- YAl$_{3}$N$_{4}$ (#8), C substituting for N (site 3 of 8), C doping level: 12.5%: LDA net spin moment of the cell 1 μB, largest spin moment on one atom 0.650 μB
- ordered Hf$_{0.75}$Zr$_{0.25}$Se$_{2}$ (#10), neutral Hf-site vacancy (site 3 of 3), 24 atoms/cell: LDA (remark: doubtful) net spin moment of the cell 0.001 μB
- H$_{2}$P$_{2}$ZrO$_{6}$, neutral H-site vacancy in a sheet, 33 atoms/cell: PBE net spin moment of the cell 1 μB, largest spin moment on one atom 0.266 μB
- spinel MgIn2O4 (Fd-3m), neutral Mg vacancy, 28-atom cell: r²SCAN+D4 net spin moment of the cell 2 μB, largest spin moment on one atom 0.456 μB
- ordered InGa$_{0.5}$Al$_{0.5}$O$_{3}$ (#146), neutral Ga-site vacancy, 40 atoms/cell: PBEsol net spin moment of the cell 2.999 μB, largest spin moment on one atom 0.338 μB
- ordered Hf$_{0.5}$Zr$_{0.25}$Ti$_{0.25}$O$_{2}$ (#115), P substituting for O (next to 2 Hf and 1 Ti), 1-in-16 replacement: PBE (remark: doubtful: the moment doesn't fit the electron count, so bands are partly filled on this k-mesh) net spin moment of the cell 0.875 μB, largest spin moment on one atom 0.212 μB
- aluminum monoxycarbide (Al$_{2}$CO) (#46), As substituting for O (site 2 of 2), 1-in-8 replacement: RPBE (remark: doubtful) net spin moment of the cell 0.318 μB, largest spin moment on one atom 0.054 μB
- ordered GaTe$_{0.75}$Se$_{0.25}$ (#156), Sb substituting for Te (site 2 of 3), 1-in-12 replacement: PBE+D3(BJ) (remark: doubtful: the moment doesn't fit the electron count, so bands are partly filled on this k-mesh) net spin moment of the cell 0.540 μB, largest spin moment on one atom 0.032 μB